compound, system, functional, remark, result
"SiO2 (amorphous, Si-CH3 coverage 4.1 nm⁻²)", "N atom (in a molecule with no bond to the surface; bonded to 2 N) of intact adsorbed benzotriazole, surface coverage 0.69 nm⁻²", HSE06 ΔSCF on r2SCAN+rVV10 geometries, "its lab check passed, but had no case like this; one small patch, and a learned potential made the glass", "N 1s BE (vs. E_vac of the adsorbate-free surface, one-point calibration to experiment) 405.01 eV"
clean m-HfO2(-111), "N atom (in C9H24HfN3; bonded to 2 C and Hf) of the adsorbed product of the step Hf(NEtMe)4 → Hf(NEtMe)3* + NEtMe*, surface coverage 0.76 nm⁻²", PBEsol ΔSCF on r2SCAN+rVV10 geometries, "its lab check passed, but had no case like this; the product may have lower forms", "N 1s BE (vs. E_vac of the adsorbate-free surface, one-point calibration to experiment) 403.10 eV"
epitaxial Al0.25Ga0.75N constrained to the in-plane lattice of its GaN(0001) substrate, mean line of the regular N atoms inside the GaN in a stack, HSE06 ΔSCF, one small model of the interface; the alloy is an ordered stand-in, "N 1s CEBE relative to E_v of GaN, calibrated using a single measured line 395.25 eV"
clean Cu(111), "N atom (bonded to 2 H and C, and to Cu of the surface) of intact adsorbed aniline, surface coverage 1.14 nm⁻²", PBEsol ΔSCF on r2SCAN+rVV10 geometries, "its lab check passed, but had no case like this", N 1s XPS peak position on a Fermi-referenced binding-energy scale calibrated with one measured line 400.17 eV
(0001) surface of ruthenium with every fcc hollow occupied by one hydrogen atom, "N atom (bonded to O, and to 3 Ru of the surface) of intact adsorbed NO, surface coverage 0.99 nm⁻²", RPBE ΔSCF on r2SCAN+rVV10 geometries, a bond of the surface opens, N 1s XPS peak position on a Fermi-referenced binding-energy scale calibrated with one measured line 399.93 eV
NH2/NH-terminated β-Si3N4(0001) with 6.0 NH2 nm⁻² and 6.0 NH nm⁻², "N atom (in C2H7AlN; bonded to 2 H and Al; accepting 3 H bonds from N) of the adsorbed product of the step N-AlEt2* + NH3 → N-AlEt(NH2)* + C2H6 (earlier: AlEt3 monomer binds at N-H and loses Et as C2H6), surface coverage 0.67 nm⁻²", HSE06 ΔSCF on r2SCAN+rVV10 geometries, "its lab check passed, but had no case like this; the product may have lower forms", "N 1s BE (vs. E_vac of the adsorbate-free surface, one-point calibration to experiment) 401.70 eV; N 1s chemical shift referenced to the substrate's own N 1s line 1.27 eV"
clean RuAl(110), "N atom (bonded to 2 C and Al, and to Ru of the surface; one of 2 alike) of intact adsorbed Al(NMe2)3, surface coverage 1.00 nm⁻²", r2SCAN ΔSCF on r2SCAN+rVV10 geometries, "its lab check passed, but had no case like this", N 1s XPS peak position on a Fermi-referenced binding-energy scale calibrated with one measured line 398.56 eV
structurally distorted (100)-oriented cubic TaN with a bare surface, "surface N atom (bonded to 5 Ta, and to Hf of the adsorbate; 0.5 Å below the adsorbate-free surface's top heavy atom) beside intact adsorbed HfCl4, surface coverage 0.65 nm⁻²", RPBE ΔSCF on r2SCAN+rVV10 geometries, "its lab check passed, but had no case like this; the thin slab distorts; the surface is metastable, as it has a lower form; the slab is probably too thin, so it may be 0.4 eV off", N 1s XPS peak position on a Fermi-referenced binding-energy scale calibrated with one measured line 398.36 eV; N 1s chemical shift referenced to the substrate's own N 1s line -0.09 eV
amorphous HfO2 sandwiched between TaN(001) electrodes with 4.8 additional O atoms/nm², N atom (bonded to 5 Ta at 2.15 to 2.36 Å; in the electrode's outer plane) in a stack, PBEsol ΔSCF on r2SCAN geometries, "atoms' shifts narrowly missed their lab check; one small model of the interface; the stack has a lower, rebuilt form", "Fermi-level-referenced N 1s binding energy (calibrated with one measured line) 397.55 eV; N 1s chemical shift from the mean binding energy in the electrode interior -0.75 eV; initial-state contribution to the N 1s core-level shift relative to the mean line inside the electrode -0.73 eV; screening part of the N 1s XPS chemical shift, measured from the mean peak position inside the electrode -0.02 eV"
"bare NiSi (010) substrate (Pnma axes, b < a, c)", "N atom (bonded to H and 2 C, and to Si of the surface) of intact adsorbed HNEt2, surface coverage 0.89 nm⁻²", r2SCAN ΔSCF on r2SCAN+rVV10 geometries, "its lab check passed, but had no case like this; the thin slab distorts; the surface is metastable, as it has a lower form", N 1s XPS peak position on a Fermi-referenced binding-energy scale calibrated with one measured line 400.70 eV
gaseous diisopropylamine (HNiPr2), "N atom (bonded to H and 2 C), isolated molecule", RPBE ΔSCF on r2SCAN+rVV10 geometries, -, "N 1s CEBE (vs. vacuum, calibrated to one measured line) 404.07 eV; E_B(N 1s) − E_B(N 1s of N bonded to 3 H in gas-phase NH3) -1.45 eV"
p(2×2) asymmetric-dimer reconstruction of clean Si(100), "N atom (bonded to 2 C and Ta, and to Si of the surface; N-C 1.48 Å, N-Ta 2.47 Å, N-surface Si 1.89 Å) of intact adsorbed Ta(NMe2)5, surface coverage 0.85 nm⁻²", PBEsol ΔSCF on r2SCAN+rVV10 geometries, "its lab check passed, but had no case like this; partly dissociated, with a bond stretched by over 18%; at best metastable, as a reacted form is lower", "N 1s BE (vs. E_vac of the adsorbate-free surface, one-point calibration to experiment) 404.69 eV"
amorphous Al2O3 surface with OH at an areal density of 7.2 nm⁻², "N atom (in C6H19AlN3; bonded to 2 C and Al, and to Al of the surface) of reacted Al(NMe2)3 (turned into C6H19AlN3 (with H from the slab, on Al and O)), surface coverage 0.90 nm⁻²", HSE06 ΔSCF on r2SCAN+rVV10 geometries, "its lab check passed, but had no case like this; one small patch, and a learned potential made the glass; the surface is metastable, as it has a lower form; other products may be lower", "N 1s BE (vs. E_vac of the adsorbate-free surface, one-point calibration to experiment) 404.21 eV"
SiO2 on the polar faces of 4H-SiC, added N atom (bonded to 3 C at 1.54 to 1.58 Å; 3.2 Å into the 4H-SiC from the interface at the Si face (0001) of 4H-SiC) at a C vacancy with 3 N in place of 3 Si beside it (charge +2; spin moment 1 μB; 3.7 Å into the 4H-SiC from the interface at the Si face (0001) of 4H-SiC) in a stack, HSE06 ΔSCF, atoms' shifts narrowly missed their lab check; one small model of the interface; the mean of any spin-split line; includes a wider rearrangement of the stack; atoms move off their sites, "N 1s binding energy relative to the 4H-SiC valence band maximum, calibrated to one measured line 398.29 eV"
GaN capped with Si3N4 on its polar surfaces, mean line of the regular N atoms inside the amorphous Si3N4 in a stack, r2SCAN ΔSCF on HSE06 geometries, one small model of the interface; includes this model's interface dipole, "N 1s CEBE relative to E_v of GaN, calibrated using a single measured line 395.87 eV"
bare GaN(10-10), "surface N atom (bonded to H and 3 Ga; level with the adsorbate-free surface's top heavy atom) beside reacted MeOH (split into CH3O (on Ga) and H (on N)), coverage 1.01 per nm²", PBEsol ΔSCF on r2SCAN+rVV10 geometries, "its lab check passed, but had no case like this; other products may be lower", "N 1s BE (vs. E_vac of the adsorbate-free surface, one-point calibration to experiment) 402.76 eV; N 1s chemical shift referenced to the substrate's own N 1s line 0.68 eV"
clean Co(0001), "N atom (bonded to 2 H and C, and to Co of the surface) of intact adsorbed aniline, surface coverage 1.19 nm⁻²", PBEsol ΔSCF on r2SCAN+rVV10 geometries, "its lab check passed, but had no case like this", N 1s XPS peak position on a Fermi-referenced binding-energy scale calibrated with one measured line 400.38 eV
amorphous HfO2 sandwiched between TiN(001) electrodes with 5.2 additional O atoms/nm², "N atom (bonded to 1 C at 1.32 Å, 2 Ti at 2.05 to 2.10 Å and 1 Hf at 2.28 Å; bonded to the added C; 1.2 Å outside the electrode's outer plane) at interstitial C (in the electrode's outer plane) in a stack", LAK ΔSCF on r2SCAN geometries, "atoms' shifts narrowly missed their lab check; one small model of the interface; the stack has a lower, rebuilt form; includes a wider rearrangement of the stack; atoms move off their sites", "Fermi-level-referenced N 1s binding energy (calibrated with one measured line) 396.88 eV; N 1s XPS peak shift on the binding-energy scale, measured from the mean position inside the defect-free electrode -0.36 eV"
bare Rh(111), "N atom (bonded to N) of intact adsorbed N2, coverage 1.01 per nm²", PBEsol ΔSCF on r2SCAN+rVV10 geometries, -, N 1s XPS peak position on a Fermi-referenced binding-energy scale calibrated with one measured line 398.91 eV
clean surface of InGaZnO4 in the amorphous phase, "N atom (bonded to 2 C and Ti, and to Zn of the surface) of intact adsorbed Ti(NMe2)4, surface coverage 0.86 nm⁻²", r2SCAN ΔSCF on r2SCAN+rVV10 geometries, "its lab check passed, but had no case like this; one small patch, and a learned potential made the glass; at best metastable, as a reacted form is lower", "N 1s BE (vs. E_vac of the adsorbate-free surface, one-point calibration to experiment) 404.26 eV"
bare TiN(100), "surface N atom (bonded to 5 Ti, and to Hf of the adsorbate; 0.1 Å above the adsorbate-free surface's top heavy atom) beside the adsorbed product of the step HfCl4 → HfCl3* + Cl*, coverage 0.86 per nm²", PBEsol ΔSCF on r2SCAN+rVV10 geometries, "its lab check passed, but had no case like this; the program warned about the relaxation's electronic state; the product may have lower forms", N 1s XPS peak position on a Fermi-referenced binding-energy scale calibrated with one measured line 397.87 eV; N 1s chemical shift referenced to the substrate's own N 1s line 0.44 eV
amorphous Al2O3 sandwiched between TiN(001) electrodes with 5.2 additional O atoms/nm², N atom (bonded to 6 Ti at 2.10 to 2.12 Å; 4.3 Å into the electrode from the electrode's outer plane) in a stack, LAK ΔSCF on r2SCAN geometries, "atoms' shifts narrowly missed their lab check; one small model of the interface; the stack has a lower, rebuilt form", Fermi-level-referenced N 1s binding energy (calibrated with one measured line) 397.24 eV; N 1s chemical shift from the mean binding energy in the electrode interior 0.00 eV
clean (101) face of TiO2 in the anatase structure, "N atom (in C6H18HfN3; bonded to 2 C and Hf) of the adsorbed product of the step Hf(NMe2)4 → Hf(NMe2)3* + NMe2*, surface coverage 0.86 nm⁻²", PBEsol ΔSCF on r2SCAN+rVV10 geometries, "its lab check passed, but had no case like this; the product may have lower forms", "N 1s BE (vs. E_vac of the adsorbate-free surface, one-point calibration to experiment) 403.46 eV"
clean NiAl(110), "N atom (bonded to 2 C and Al) of intact adsorbed Al(NMe2)3, surface coverage 1.08 nm⁻²", r2SCAN ΔSCF on r2SCAN+rVV10 geometries, "its lab check passed, but had no case like this; the hole is probably overscreened in this small cell", N 1s XPS peak position on a Fermi-referenced binding-energy scale calibrated with one measured line 397.56 eV